First-principles data

Within rev-vdW-DF2 on r2SCAN+rVV10 geometries, the reaction Ta-O + CH3OH → Ta-OCH3 + H-O of one molecule with one Ta-O bond in Ta₂O₅ in the amorphous state (scission of a representative 2.03 Å bond, with 6 O around the attacked tantalum and 3 Ta around the leaving oxygen, whose other bonds lie 130° and 135° from it) (remark: the same calculation in r2SCAN+rVV10 missed its lab check on reaction energies; a learned potential made the glass; other bonds change too; the search is unsure in glasses with a metal; the attacked bond doesn't fully break) is found to have a reaction energy relative to the gas-phase molecule and the pristine glass (negative = exothermic) of 1.24 eV.
the gas-phase conversion of MoClF₅ to MoCl₂F₄ via protonolysis by HCl with release of HF was studied in CCSD(T)//ωB97X-D3(BJ) (remark: the same calculation in ωB97M-V missed its lab check on transition metals' reaction enthalpies), where its Δ_rH(298 K) equals 22.0 kJ mol⁻¹.
Within CCSD(T)//ωB97X-D3(BJ), the gas-phase ion-pair dissociation e⁻ + CrOCl₄ → CrCl₄⁺ + O⁻ + e⁻ (remark: not checked against measurements; some of this molecule's thresholds have a large triples correction) is found to have a 0 K thermochemical limit for the reaction of 10.94 eV.
the reaction Rh(EtCp)(CO)2* + O* → Rh(EtCp)(CO)* + CO2* on Rh(111) precovered with 7.6 O per nm² (1.57 nm² cell) was studied in rev-vdW-DF2 (remark: the layer has a lower arrangement that the search missed; the layer rearranges into a higher form than its reference, and a lower one may exist; the search may have missed a lower arrangement of the layer), where its Rh–C distance in the transition state, breaking bond equals 2.15 Å, its TS C···O distance (bond formation) equals 1.86 Å, its modulus of the imaginary harmonic frequency of the transition structure on a rigid slab equals 345 cm^-1, its net atomic Bader charges summed over the adsorbate in the transition state equals -0.30 e and its zero-point energy correction to the forward activation energy equals -0.04 eV.
Within r2SCAN+rVV10, wurtzite-structure ZnO with 8.33% cation-site occupancy by yttrium and 4.17% charge-compensating metal-site vacancies (stress-free, single Zn₄₂Y₄O₄₈ special quasirandom structure, lowest-barrier path found without constraints for polarization reversal in 48 formula units) (remark: not checked against measurements) is found to have a ferroelectric switching barrier of 60.7 meV per formula unit.
the gas-phase dissociative ionization e⁻ + Rh(allyl)(CO)2 → Rh(CO)2 + allyl⁺ + 2 e⁻ was studied in CCSD(T)//ωB97X-D3(BJ) (remark: not checked against measurements), where its 0 K thermochemical limit for the reaction equals 11.58 eV.
Within HSE, the Hᵢ–V(O) complex in ZrHfO₄ (Pc) (O site, 1 Hf + 2 Zr neighbours at a mean 2.11 Å, net moment 1 μB at charge -2 and 0 μB at charge -3) (remark: the host also self-traps holes; such values missed their lab check) is found to have a full width at half maximum of the emission band at 0 K for hole capture at charge -3 of 0.45 eV.
an extra Ir atom in amorphous TiO2 (charge +3, Fermi level at mid-gap, mean over cells' lowest sites) was studied in HSE06 on r2SCAN geometries (remark: not checked against measurements; a learned potential made the glass), where its solution energy relative to a free Ir atom equals -6.84 eV.
The V(Al)–N(O) complex in theta-Al₂O₃ (charge +1, spin 1/2, on the Al site with 4 O at a mean 1.77 Å and the O site with 3 Al at a mean 1.83 Å, about C1 symmetry, nucleus: N with 1 O at 1.20 Å, part of the defect and with the most spin) was studied in DD-PBE0 on HSE06 geometries, where its isotropic hyperfine parameter A_iso of ¹⁴N equals 21.0 MHz, its nitrogen-14 anisotropic hyperfine parameter (A∥ − a)/2 equals 45.6 MHz, its ¹⁴N nuclear quadrupole coupling constant equals 7.26 MHz and its atomic spin population (Voronoi partitioning) equals 0.742 electrons.
An O atom (neighbours Zn at 1.91 Å (which has 4 O), In at 2.09 Å (5 O), In at 2.16 Å (6 O), Ga at 2.31 Å (4 O); 2.34 Å from the defect) at an O vacancy (charge 0; the missing O was bonded to 1 In, 1 Ga and 2 Zn; nearest metals In at 1.5 Å, Ga at 1.8 Å, Zn at 1.8 Å, Zn at 2.8 Å and Ga at 3.7 Å) in amorphous oxide with a metal composition of In:Ga:Zn = 2:1:1 (spectrum broadened by 1 eV, photon energies calibrated using the experimental ZnO peak) was studied in r2SCAN with a full core hole (remark: not checked against measurements; a learned potential made the glass), where its absolute height of the 1st of 3 peaks in the oxygen K-edge absorption spectrum equals 0.99 Mb, its σ_abs at O K-edge peak 2 of 3 equals 0.98 Mb and its photoabsorption cross-section σ at the 3rd of 3 O K-edge peaks equals 0.62 Mb.
Within r2SCAN+rVV10, a ferroelectric Pca2_1 ZrO₂(001) film sandwiched between N-terminated TiN(111) electrodes under short-circuit conditions (8 cation layers thick, TiN (NaCl structure) strained to the film's in-plane lattice, single-domain state, abrupt interfaces, polarization zero at cubic fluorite) (remark: not checked against measurements; an electrode reconstructed) is found to have an out-of-plane polarization ratio P_mid-film/P_bulk of 132 %.
V_As near the Al₀.₂₅Ga₀.₇₅As/GaAs(001) interface, with the Al₀.₂₅Ga₀.₇₅As pseudomorphic (at a depth of 2.1 Å in the Al₀.₂₅Ga₀.₇₅As from interface 1, with 1 Al + 3 Ga as nearest neighbors) was studied in r²SCAN (remark: one site in one model; not converged with the cell's size; the same calculation in HSE06 missed its lab check), where its effective correlation energy U (negative for negative-U behavior), charge state 0 equals -0.01 eV, its effective correlation energy U (negative for negative-U behavior), charge state -1 equals 0.44 eV and its effective correlation energy U (negative for negative-U behavior), charge state -2 equals -0.03 eV.
Hf on Mg's site in MgO (Fm-3m) (net spin 0 μB at charge +2 and 1 μB at charge +1) was studied in HISS (remark: such values missed their lab check), where its full width at half maximum of the emission band at 0 K for hole capture at charge +1 equals 0.78 eV.
The etch step (*Ge)SiH2F + HCl(g) → *GeH + SiH2ClF(g) (HCl breaking the last Si-Ge back bond) on Ge(111), with one H on each top Ge atom (1.25 nm² cell) was studied in RPBE//r2SCAN+rVV10 (remark: r2SCAN+rVV10 missed its lab check on barriers), where its activation energy from the adsorbed state equals 1.35 eV, its energy of the transition state with respect to the infinitely separated reactants equals 1.39 eV, its reverse activation energy relative to the adsorbed products equals 2.08 eV and its largest forward energy span between any two states of the reaction profile, including desorption equals 1.39 eV.
The Ta(Zr)–Sr(Zr) complex in monoclinic ZrO₂ (P2₁/c) (charge -2, spin 1/2, about C1 symmetry, nucleus: Sr with 7 O at 2.29 to 2.48 Å, part of the defect, 3.36 Å from the atom with the most spin) was studied in DD-PBE0 on HSE06 geometries, where its ⁸⁷Sr quadrupole coupling e²Qq/h equals 41.2 MHz and its atomic spin population (Voronoi partitioning) equals 0.001 electrons.
S on the Si site at the coincidence interface between tetragonal WSi₂(110) and Ti-terminated TiN(111) (substituting at the Si site of greatest compression, areal density one solute per 0.71 nm², 4:9 cell matching, rotation angle 0.2°, TiN in-plane strains of 1.2% and 0.4%) was studied in r²SCAN (remark: not checked against measurements; an idealized interface, with no sites tried inside the TiN), where its energy change on moving the solute from a substitutional site in bulk WSi₂ to the segregation site equals -1.43 eV.